Within PBEsol, a free-standing [10-10] nanowire (d = 0.56 nm) of hexagonal Co [P63/mmc] (10 atoms per repeat) is found to have a proportion of bulk bonds up to 2.92 Å long missing from the unrelaxed as-cut structure of 42 % and an undercoordinated atom fraction (as cut, before relaxation) of 100 %.
Within r²SCAN, a free-standing [10-10] nanowire (d = 0.95 nm) of hexagonal Os [P63/mmc] (24 atoms per repeat) is found to have a proportion of bulk bonds up to 3.21 Å long missing from the unrelaxed as-cut structure of 27 % and an undercoordinated atom fraction (as cut, before relaxation) of 75 %.
Within r²SCAN, a free-standing [010] nanowire (d = 1 nm) of orthorhombic NiSi [Pnma] (22 atoms per repeat, as Ni11Si11) is found to have a proportion of bulk bonds up to 2.72 Å long missing from the unrelaxed as-cut structure of 24 % and an undercoordinated atom fraction (as cut, before relaxation) of 64 %.
A free-standing [110] nanowire (d = 0.66 nm) of cubic Al [Fm-3m] (6 atoms per repeat) was studied in r²SCAN, where its proportion of bulk bonds up to 3.38 Å long missing from the unrelaxed as-cut structure equals 39 % and its undercoordinated atom fraction (as cut, before relaxation) equals 100 %.
A free-standing [111] nanowire (d = 0.75 nm) of cubic Nb [Im-3m] (7 atoms per repeat) was studied in r²SCAN, where its proportion of bulk bonds up to 3.45 Å long missing from the unrelaxed as-cut structure equals 37 % and its undercoordinated atom fraction (as cut, before relaxation) equals 86 %.